First-principles data

ScMn₂Al₅ (space group No. 139) | DFT-LDA (remark: doubtful: it includes the strain energy of another functional's geometry) | enthalpy of formation -0.33 eV/atom
TaNb2WC4 (space group R3m), on the lattice of ZrNb2WC4 | HSE12s | computed bandgap energy 0.00 eV
KNp₂Te₆ (space group No. 71), +3% biaxial strain in the (001) plane | vdW-DF2 | N(E) within ~0.2 eV of E_F 0.754 states/eV per atom | DOS spin polarization near E_F 76.25 %
MgPb₄S₄Se (space group No. 160) | r2SCAN meta-GGA | enthalpy of formation -0.82 eV/atom
Hf3NiO (space group Cmcm) | WC | N(E) within ~0.2 eV of E_F 0.672 states/eV per atom
Sc₄CuSeS₂ (space group No. 10) | TM | mean atomic volume 18.3 Å3/atom
TiW₄ (space group No. 87) | GGA-PBEsol | single-crystal elastic constant C33 471.5 GPa | single-crystal elastic constant C44 107.2 GPa | ν_VRH 0.312 | polycrystalline longitudinal sound velocity 5.070 km/s | transverse sound velocity v_t of the polycrystalline aggregate 2.649 km/s | Debye temperature from elastic constants 353.4 K
TiCo6Al6 (space group Immm), +2% biaxial strain in the (001) plane, other dimensions held | SevenNet-l3i5 (machine-learned potential) | energy relative to the unstrained structure 10.66 meV per atom | avg. in-plane stress (+ = tension) 6.311 GPa
Mo₄ZrS₁₀ (space group No. 164) | TASK | N(E) within ~0.4 eV of E_F 0.388 states/eV per atom
Ni₂In₅ (space group No. 12) | GGA-PBEsol | mass per unit volume 8.202 g/cm³ | nearest-neighbor distance averaged over all atoms 2.749 angstrom | length of lattice vector a 5.593 angstrom | unit-cell parameter b 3.153 angstrom | unit cell dimension c 16.08 angstrom | ∠(a, c) of the conventional cell 99.02 °
Sc₂InTe (space group No. 194) | SG4 | mean atomic volume 24.5 Å3/atom
ScSe₄ (space group No. 124) | GGA-PBEsol | bulk modulus B_0 41 GPa
TaV₂Nb₂Si₁₀ (space group No. 139), at 5 GPa | r2SCAN meta-GGA | N(E) within ~0.4 eV of E_F 0.335 states/eV per atom
Al₂In₂NPAs₂ (space group No. 5) | PET-OMAD-S (machine-learned potential) | energy relative to the ordered Pmm2 structure -36.48 meV per atom
CuInW₂O₈ (space group No. 15) | PBEsol+DMFT | max. long-lived d moment (PM state) 0.000 μB | maximum instantaneous local moment of a d shell 0.240 μB
Zr3Nb5Si8 (space group Pm) | PET-MAD-S 1.6 (machine-learned potential) (remark: without LO-TO splitting) | top zone-centre optical mode 458 cm⁻¹
MgYCu₂ (space group No. 225) | WC | N(E) within ~0.2 eV of E_F 0.794 states/eV per atom | mean Fermi speed 4.484 10⁵ m/s
Na2Ba2UO2S4 (space group P-1) | HSE06 hybrid DFT | longest O–neighbour distance in the first coordination sphere 1.851 angstrom
Pb₂OF₂ (space group No. 137) | GGA-PBEsol | electron band mass 0.49 m_0
ZrIr₂Pt (space group No. 123) | OFR2 | enthalpy of formation -0.86 eV/atom
Pb₅MgSe₃Te₃ (space group No. 156) | EV93 | hole effective mass (harmonic mean over directions) 0.168 m_0
FrKNaSb (space group No. 164), on the lattice of FrRbNaSb | r2SCAN meta-GGA | computed minimum vertical band gap 0.549 eV
Ti3Co3NiPtAl2 (space group Cm), -2.4% uniaxial strain along [010] | GGA-PBEsol | N(E) within ~0.2 eV of E_F 0.745 states/eV per atom | DOS spin polarization near E_F 7.14 % | largest local spin magnetic moment μ_spin 0.704 μB | energy relative to the unstrained structure 4.575 meV per atom | axial stress under uniaxial loading (tensile positive) -4.351 GPa
AgCu₂Sn₄ (space group No. 166) | PET-OMat-S (machine-learned potential) | mean atomic volume 22.1 Å3/atom
Zn₂CdHg₂Se₂Te₃ (space group No. 1), P1 order with 59% unlike pairs | r2SCAN meta-GGA (remark: doubtful: it includes the strain energy of another functional's geometry) | configurational energy relative to the ordered Cm structure containing 54% unlike pairs 0.525 meV per atom
Ta₂Nb₂Ru₅Co (space group No. 2) | r2SCAN meta-GGA | mean atomic volume 15.0 Å3/atom
TaPd7 (space group C2/m) | EAM (force field) | mean atomic volume 15.2 Å3/atom
NiRh₇Pd₂ (space group No. 5) | PET-OMat-S (machine-learned potential) | mean atomic volume 14.0 Å3/atom
PbSnO₃ (space group No. 140) | AM05 | enthalpy of formation -1.42 eV/atom
Sc₄AgCu₂Zn (space group No. 166) | HSE06 hybrid DFT | bulk modulus B_0 85 GPa
FeCo3Zn4 (space group P4/mmm) | GGA-PBEsol | N(E) within ~0.2 eV of E_F 1.333 states/eV per atom | DOS spin polarization near E_F -75.95 % | largest local spin magnetic moment μ_spin 2.367 μB
CaMgMo₂N₆ (space group No. 1), +1% biaxial strain in the (010) plane | HSE06@PBE | computed bandgap energy 1.15 eV